At the r2SCAN level, AlInCu2Pt2Ti2 [P-4m2] shows an elastic constant (C11) of 264 GPa, an elastic constant (C12) of 81.2 GPa, an elastic constant (C13) of 160 GPa, an elastic constant (C33) of 189 GPa, an elastic constant (C44) of 90.7 GPa and an elastic constant (C66) of 15.3 GPa.